Computed values

the gas-phase reaction MoO2(OEt)2 → MoO2(OEt) + OEt was studied in a collision-limit estimate on ωB97M(2)//PBE0-D3(BJ) (remark: not checked against measurements), where its upper-limit estimate of log10(k∞ / s⁻¹) at T = 200 °C equals -24.5, its upper-limit estimate of log10(k∞ / s⁻¹) at T = 300 °C equals -16.6 and its upper-limit estimate of log10(k∞ / s⁻¹) at T = 400 °C equals -11.1. Within a collision-limit estimate on r2SCAN-D4//PBE0-D3(BJ), the gas-phase reaction Co(allyl)(CO)3 → Co(CO)3 + allyl (remark: not checked against measurements) is found to have an upper-limit estimate of log10(k∞ / s⁻¹) at T = 200 °C of -6.0, an upper-limit estimate of log10(k∞ / s⁻¹) at T = 300 °C of -1.5 and an upper-limit estimate of log10(k∞ / s⁻¹) at T = 400 °C of 1.7. the gas-phase reaction RhI3 → RhI2 + I was studied in a collision-limit estimate on ωB97M(2)//PBE0-D3(BJ) (remark: not checked against measurements; a ground state's spin is unsure), where its upper-limit estimate of log10(k∞ / s⁻¹) at T = 200 °C equals -5.2, its upper-limit estimate of log10(k∞ / s⁻¹) at T = 300 °C equals -1.4 and its upper-limit estimate of log10(k∞ / s⁻¹) at T = 400 °C equals 1.2. the gas-phase reaction TeBr → Te + Br was studied in a collision-limit estimate on CCSD(T)//PBE0-D3(BJ) (remark: not checked against measurements; spin-orbit coupling is treated only roughly), where its upper-limit estimate of log10(k∞ / s⁻¹) at T = 200 °C equals -8.7, its upper-limit estimate of log10(k∞ / s⁻¹) at T = 300 °C equals -4.6 and its upper-limit estimate of log10(k∞ / s⁻¹) at T = 400 °C equals -1.8. the gas-phase reaction Se(tBu)2 → Se(tBu) + tBu was studied in a collision-limit estimate on ωB97M-V//PBE0-D3(BJ) (remark: not checked against measurements), where its upper-limit estimate of log10(k∞ / s⁻¹) at T = 200 °C equals -4.9, its upper-limit estimate of log10(k∞ / s⁻¹) at T = 300 °C equals -0.5 and its upper-limit estimate of log10(k∞ / s⁻¹) at T = 400 °C equals 2.6. Within a collision-limit estimate on ωB97M-V//PBE0-D3(BJ), the gas-phase reaction Ti(NMe2)3(O2CH) → Ti(NMe2)3 + O2CH (remark: not checked against measurements) is found to have an upper-limit estimate of log10(k∞ / s⁻¹) at T = 200 °C of -33.2, an upper-limit estimate of log10(k∞ / s⁻¹) at T = 300 °C of -24.0 and an upper-limit estimate of log10(k∞ / s⁻¹) at T = 400 °C of -17.6. Within a collision-limit estimate on PBE0-D3(BJ), the gas-phase reaction AlCl2(NC4H8) → AlCl2 + NC4H8 (NC4H8: pyrrolidino) (remark: not checked against measurements) is found to have an upper-limit estimate of log10(k∞ / s⁻¹) at T = 200 °C of -20.3, an upper-limit estimate of log10(k∞ / s⁻¹) at T = 300 °C of -13.3 and an upper-limit estimate of log10(k∞ / s⁻¹) at T = 400 °C of -8.4. the gas-phase reaction VH4 → VH3 + H was studied in a collision-limit estimate on r2SCAN-D4//PBE0-D3(BJ) (remark: not checked against measurements), where its upper-limit estimate of log10(k∞ / s⁻¹) at T = 200 °C equals -3.3, its upper-limit estimate of log10(k∞ / s⁻¹) at T = 300 °C equals 0.1 and its upper-limit estimate of log10(k∞ / s⁻¹) at T = 400 °C equals 2.5.